compound, symmetry, case, functional, remark, result
CsNpZrTe5, Pmma, -, r2SCAN+rVV10, -, nearest neighbours (Zr–Te) 2.89 Å; nearest neighbours (Np–Te) 3.17 Å; nearest neighbours (Te–Te) 3.17 Å; nearest neighbours (Cs–Te) 3.91 Å
tetragonal Ti₅In₂Sn, I4/mmm, -, DFT (r2SCAN), -, formation energy -0.29 eV per atom
Mg14CuGa, P-6m2, -, DFT (r2SCAN), "metallic, and in good metals electrons carry most of the heat", bulk over shear modulus 1.77; longitudinal sound speed 5.72 km/s; transverse sound speed 3.25 km/s; mean sound speed 3.61 km/s; Debye temperature 390 K; minimum lattice thermal conductivity 0.90 W/(m K)
perovskite MgCoH₃, -, -, DFT (r2SCAN), -, nearest neighbours (Co–H) 1.65 Å; nearest neighbours (Mg–H) 2.33 Å
rhombohedral Ti₃VSb₂(PO₄)₆, R3, -, r2SCAN+U, -, elastic constant (C11) 148 GPa; elastic constant (C12) 51.4 GPa; elastic constant (C13) 44.5 GPa; elastic constant (C33) 90.1 GPa; elastic constant (C44) 45.1 GPa; elastic constant (C14) -2.1 GPa
tetragonal HfZr₂Ga, P4/mmm, -, DFT (r2SCAN), -, formation energy -0.31 eV per atom
AuSnS2, R-3m, 119Sn Mössbauer spectrum, r2SCAN+rVV10, -, isomer shift against CaSnO3 or SnO2 (Sn) 2.83 mm/s; quadrupole splitting (Sn) -0.16 mm/s; field gradient Vzz (Sn) 1.93 ×10²¹ V/m²; field gradient's asymmetry (Sn) 0.00
trigonal Sr₂LaSe₃, P3̄m1, -, r2SCAN+rVV10, -, field gradient Vzz (Sr) -0.42 ×10²¹ V/m²; field gradient's asymmetry (Sr) 0.00; quadrupole coupling size (Sr) 3.13 MHz; highest NQR line (Sr) 0.522 MHz; field gradient Vzz (La) -0.03 ×10²¹ V/m²